DFT results

Q: What does HSE06 give for $\mathrm{V_{O}}$ in alpha-alumina in R$\bar{3}$c (charge +1, spin 1/2, about C2 symmetry, nucleus: O with 4 Al at 1.84 to 2.01 Å, 1.95 Å from the atom with the most spin, mean of 2 alike)?
A: The p-projected spin magnetization within the atom's PAW sphere is 0.019 electrons.

Q: What does HSE06 give for $\mathrm{V_{Si}}$ in beta-silicon nitride in P6$_3$/m (charge -3, spin 1/2, about Cs symmetry, nucleus: N with 2 Si at 1.62 Å, 3.04 Å from the atom with the most spin, mean of 2 alike)?
A: The p-projected spin magnetization within the atom's PAW sphere is 0.014 electrons.

Task: estimate the HSE06 result for the $\mathrm{O_{i}}$–$\mathrm{H_{i}}$ complex in hafnium oxide in Pca2$_1$ (charge 0, spin 1/2, about C1 symmetry, nucleus: O with 1 H at 0.99 Å and 3 Hf at 2.14 to 2.40 Å, part of the defect, 2.29 Å from the atom with the most spin) (remark: this charge is never the stable one; the electron may be partly the host's own).
Answer: p-projected spin magnetization within the atom's PAW sphere 0.013 electrons

Task: estimate the HSE06 result for the $\mathrm{F_{i}}$–$\mathrm{F_{O}}$ complex in alpha-quartz silica in P3$_2$21 (charge -1, spin 1/2, about C1 symmetry, nucleus: O with 2 Si at 1.60 to 1.65 Å, 1.65 Å from the atom with the most spin) (remark: this charge is never the stable one).
Answer: p-projected spin magnetization within the atom's PAW sphere 0.069 electrons